- cubic SrTl in #221, (110) slab, film 11.4 angstroms in thickness: hybrid DFT (HSE06) calculated energy gap 0.00 eV
- orthorhombic Ba2In in #62, (100) slab, film 15.7 angstroms in thickness: vdW-DF-cx (remark: doubtful: it includes the strain energy of another functional's geometry) surface energy σ 0.75 J/m2
- 3R-WS2 in #160, nanosheet, 2 layers thick: r2SCAN+D3(BJ) cleavage energy Ecl 0.48 J/m2
- tetragonal Fe4Al3Ge in #123, Zn-on-Al substitution (site 2 of 2), sublattice concentration 1/12: DFT-PBEsol (remark: doubtful) net μ_spin per cell 8.082 Bohr magnetons
- Al3NP2 in P3m1, neutral P vacancy (site 1 of 4), 48-atom cell: DFT-PBEsol (remark: doubtful: the moment doesn't fit the electron count, so bands are partly filled on this k-mesh) net μ_spin per cell 0.500 Bohr magnetons, highest spin moment of any atom 0.015 Bohr magnetons
- tetragonal Ti4NiGe3 in #140: DFT-PBEsol incompressibility 152 GPa
- Pd13Te3 in Fd-3m, In substituting for Pd (next to 10 Pd and 4 Te), 1 in 26: DFT (LDA) density of electronic states g(E) within roughly 0.4 eV on either side of the Fermi level 0.571 states/eV per atom
- Sn2Si3 in Cm, As substituting for Sn (site 1 of 4), 1 in 12: DFT (r2SCAN) density of electronic states g(E) within roughly 0.4 eV on either side of the Fermi level 0.182 states/eV per atom
- orthorhombic HfTi7C2N2 in #25, neutral N-on-C antisite (site 1 of 2), 36 atoms per supercell, pure elements as reference: r2SCAN+SOC (remark: doubtful: it includes the strain energy of another functional's geometry) defect formation energy -2.05 eV
- tetragonal Sr5Mg4Zn in #123, (101) slab, film 8.0 angstroms in thickness: DFT (r2SCAN) work function 2.90 eV
- tetragonal Ag2AlBSe4 in #82, (100) slab, film 8.6 angstroms in thickness: hybrid DFT (HSE06) calculated smallest valence-to-conduction band gap at the same k-point 2.027 eV
- A15 Nb3In, Ta-on-In substitution, sublattice concentration 1/8: mBEEF density of electronic states g(E) within roughly 0.4 eV on either side of the Fermi level 1.133 states/eV per atom
- triclinic NaYP2S6 in #2: hybrid DFT (HSE06) unit-cell parameter a 6.974 angstrom, unit-cell parameter b 7.188 angstrom, c lattice constant 9.174 angstrom
- cubic Co2GaGe in #225: DFT-PBEsol formation energy -0.23 eV/atom
- tetragonal Zr2Pt9Sn in #123, neutral Pt vacancy defect (site 2 of 4), 24-atom supercell: optB88-vdW density of electronic states g(E) within roughly 0.4 eV on either side of the Fermi level 0.254 states/eV per atom
- rhombohedral Ti8Ta2Al4C5Cl in #160, intermediate defect pair: DFT-PBEsol density of electronic states g(E) within roughly 0.4 eV on either side of the Fermi level 0.422 states/eV per atom
- orthorhombic HfZrVN3 in #44, (010) slab, film 8.9 angstroms in thickness: DFT-PBEsol density of electronic states g(E) within roughly 0.2 eV on either side of the Fermi level 0.556 states/eV per atom, highest spin moment of any atom 0.360 Bohr magnetons
- orthorhombic SrGaBi in #62, neutral Bi vacancy defect, 24 atoms per supercell, pure elements as reference: MS1 (remark: doubtful: it includes the strain energy of another functional's geometry) defect formation energy 1.62 eV
- orthorhombic Mg2LaPd in #63, (001) slab, film 12.4 angstroms in thickness: optB88-vdW work function 3.32 eV
- tetragonal Al7As5Sb2 in #119, neutral Sb vacancy defect, 28 atoms per supercell, pure elements as reference: PBEsol+D3 (remark: doubtful: it includes the strain energy of another functional's geometry) defect formation energy 3.34 eV
- tetragonal SrCaSi4 in #119, Zr-on-Ca substitution, sublattice concentration 1/5: hybrid DFT (HSE06) density of electronic states g(E) within roughly 0.4 eV on either side of the Fermi level 0.243 states/eV per atom
- CrAl3, (0001) surface slab, thickness ≈ 9 Å: MS0 density of electronic states g(E) within roughly 0.2 eV on either side of the Fermi level 0.473 states/eV per atom, spin polarization P close to the Fermi level 1.69 %, highest spin moment of any atom 3.093 Bohr magnetons
- tetragonal BaPdSn3 in #107, (100) slab, film 9.8 angstroms in thickness: DFT-PBEsol (remark: doubtful) density of electronic states g(E) within roughly 0.2 eV on either side of the Fermi level 0.453 states/eV per atom
- hexagonal ZrMn6GaSn5 in #187, neutral interstitial Sn, 39 atoms per supercell, pure elements as reference: MACE-MPA-0 (machine-learned potential) defect formation energy 3.89 eV
- monoclinic SnGe12Si3 in #6, P-on-Ge substitution (site 12 of 12), sublattice concentration 1/24: PET-OMat-S (machine-learned potential) substitution energy E_sub -0.21 eV
- tetragonal Tl2PtCl4Br2 in #139, (101) slab, film 17.1 angstroms in thickness: DFT (r2SCAN) electron affinity χ 5.28 eV
- V7Cr in I4/mmm, (100) surface, 6.2 Å film: vdW-DF-C09 density of electronic states g(E) within roughly 0.2 eV on either side of the Fermi level 1.540 states/eV per atom
- rhombohedral BaCu2Al in #166, (10-10) slab, film 3.7 angstroms in thickness: hybrid DFT (HSE06) (remark: doubtful: it includes the strain energy of another functional's geometry) surface energy σ 0.99 J/m2
- orthorhombic BaSrCd2Hg2 in #44: r2SCAN+rVV10 calculated energy gap 0.00 eV
- orthorhombic FeCoNi in #62, (001) slab, film 3.7 angstroms in thickness: DFT-PBEsol magnetic moment per atom 1.89 μB per atom
- triclinic NbSe2Cl2 in #2, nanosheet, 1L nanosheet: HSE06+D3 ionization energy 5.92 eV
- orthorhombic Ti2NbSn in #40, (110) slab, film 10.7 angstroms in thickness: r2SCAN+D3(BJ) work function 3.86 eV